DFT results

Calculations on SnV<sub>2</sub>PbO<sub>7</sub> in Ima2, orthorhombic with PBE+U yield a ΔE<sub>f</sub> of -2.1 eV/atom.
Calculations on SnTiPb<sub>2</sub>O<sub>6</sub> in Pmm2, orthorhombic with GGA-PBEsol yield an electron band mass of 0.36 mₑ.
Calculations on PtMnTe<sub>2</sub> in Imm2, orthorhombic (+1.2% biaxial strain parallel to (001)) with GGA-PBEsol yield a largest Mn–ligand distance in the first coordination shell of 2.820 angstrom and a strain perpendicular to the (001) plane of -1.351 %.
With GGA-PBEsol, we obtain for NbHfCN in P4/mmm, tetragonal (+1.5% biaxial strain parallel to (001)) a cell volume per atom of 11 Å³ per atom.
With GGA-PBEsol, we obtain for half-Heusler PtGdSb (remark: without LO-TO splitting) a highest Γ-point phonon frequency of 151 cm^-1.
Calculations on ReW<sub>3</sub>S<sub>8</sub> in Pmm2, orthorhombic with PBE+D3(BJ) yield an average DOS within approximately ±0.4 eV of the Fermi level of 0.224 states/eV per atom.
Calculations on 4H-ZnS with GGA-PBEsol yield a unit-cell edge length a of 3.786 angstrom, a lattice parameter c of 12.40 angstrom, a ρ<sub>calc</sub> of 4.205 g/cm3, a ⟨d<sub>NN</sub>⟩ of 2.320 angstrom, a distance from zinc to the closest atom in its first coordination shell of 2.319 angstrom and a largest Zn–ligand distance in the first coordination shell of 2.325 angstrom. Experiment gives it a = 3.814, c = 12.46 Å (4H). Experiment gives ZnS (phase not stated) a density of 3.98 g/cm³ (298 K).
Calculations on RuLaKO<sub>4</sub> in I4mm, tetragonal with GGA-PBEsol yield a unit-cell edge length a of 3.853 angstrom, a lattice parameter c of 12.49 angstrom, a ρ<sub>calc</sub> of 6.143 g/cm3, a ⟨d<sub>NN</sub>⟩ of 2.085 angstrom, a distance from potassium to the closest atom in its first coordination shell of 2.461 angstrom and a largest K–ligand distance in the first coordination shell of 2.743 angstrom.